Computed values

Formula  Space group  System  Functional  Remark  Result
ScMnO3  P21/c  S substituting for O (site 1 of 3), 1 in 24  DFT (PBEsol)  not the ground state  calculated energy of the lowest unoccupied state relative to the highest occupied state 0.211 eV
PtAuGa2 intermetallic  Pmc2_1  (110) slab, t_film = 9.3 Å  mBEEF  doubtful: it includes the strain energy of another functional's geometry  surface energy per unit area 0.91 J m-2
aluminum hafnium niobium oxide AlHfNbO6  P4_2nm  (100) slab, t_film = 7.0 Å  MACE-MPA-0 (machine-learned potential)  -  surface energy per unit area 1.02 J m-2
RuH  Fm-3m  (110) surface, 8.4 Å film  HISS  -  calculated energy band gap 0.00 eV